First-principles data

[r²SCAN] SrAuZn3 in I4mm, (100) surface, 8.5 Å film: avg. NN distance r_NN = 2.690 Å, film thickness t from the outermost nuclear positions = 6.506 Å, smallest interatomic separation = 2.542 Å
[GGA-PBEsol] Cr23C6-type Co23B6, antimony at the cobalt position (Sb_{Co}) (next to 3 B), 1 out of 23: substitution energy = 2.35 eV
[SOGGA11] Zn3BeS4 in Fmm2: atomic volume = 18.5 Å³ per atom
[HSEsol+SOC] AuAsO4 in I-4 (remark: doubtful): hole conductivity effective mass (directional harmonic mean) = 5.995 m0